{"compound": "InGaZnO₄", "space_group": "P2/m", "system": "oxygen divacancy, Ga and Zn ordered in rows, charge +2, on the O site with 1 Zn at 1.98 Å and 3 In at 2.15 to 2.17 Å, atom: In with 4 O at 2.16 to 2.30 Å, 2.0 Å from the defect", "method": "PBEsol ΔSCF on r²SCAN geometries", "remark": "such values missed their lab check, which had only other elements", "In 3d BE shift referenced to the same crystallographic site in the pristine host [eV]": 0.60, "ΔEB(In 3d) relative to the perfect-crystal In site average [eV]": 0.58}